| Compound | Space group | Theory | Magnetic moment [μB per atom] |
|---|---|---|---|
| SrRh2BP | P4/nmm | DFT-r2SCAN | 0.00 |
| CaPt3As | I4mm | DFT-r2SCAN | 0.00 |
| RbVCl6 | F-43m | r²SCAN+rVV10 | 0.00 |
| NaCaTi2VSiO10 | P21 | DFT-r2SCAN | 0.00 |
| Ge2(BO3)Br | P321 | r²SCAN+rVV10 | 0.00 |
| Li2RuSi | P42/mmc | DFT-r2SCAN | 0.00 |
| rhombohedral cesium trichlorogermanate | - | r²SCAN+rVV10 | 0.00 |
| Mg2RhAs | Fm-3m | DFT-PBEsol | 0.00 |
| HfBeAs2 | P3m1 | DFT-r2SCAN | 0.00 |
| CsPdTlAs2 | Imma | DFT-r2SCAN | 0.00 |
| SnSb2Te4 | R-3m | DFT-HSE06 | 0.00 |
| Ca2Ag2BiAs | P21/m | DFT-r2SCAN | 0.00 |
| Mg2PoBr2 | R-3m | HSE06+D3 | 0.00 |
| YbZnSn | P63mc | DFT-r2SCAN | 0.00 |
| CaCu3Ga2 | Cmmm | DFT-PBEsol | 0.00 |
| Pt2In3 | P-3m1 | DFT-r2SCAN | 0.00 |
| InI (indium monoiodide) | Fm-3m | r²SCAN+rVV10 | 0.00 |
| RbHSe (rubidium hydroselenide) | P63mc | DFT-r2SCAN | 0.00 |
| K2(BF4)F | P21/c | r²SCAN+rVV10 | 0.00 |
| LaMg3Zn2 | P6/mmm | DFT-PBEsol | 0.00 |
| AcNiSn | I41md | DFT-r2SCAN | 0.00 |
| La3Bi3Te2 | I4/mmm | DFT-r2SCAN | 0.00 |
| Sn3SbP4 | Pm-3m | DFT-r2SCAN | 0.00 |
| ordered Na0.5Li0.5ScO2 | R-3m | DFT-r2SCAN | 0.00 |
| SrPbSnI6 | R3m | rev-vdW-DF2 | 0.00 |
| TiGa2 | Cmmm | DFT-r2SCAN | 0.00 |
| KTaF6 (potassium hexafluorotantalate(V)) | P42/mcm | DFT-r2SCAN | 0.00 |
| WPt | P4/mmm | DFT-r2SCAN | 0.00 |
| Zr3MoC4 | R-3m | DFT-r2SCAN | 0.00 |
| SrNiAl2O6 | P-31m | r²SCAN+U | 0.00 |
| LiAgAu2 | P4/mmm | DFT-PBEsol | 0.00 |
| InWO3 | Pm-3m | DFT-PBEsol | 0.00 |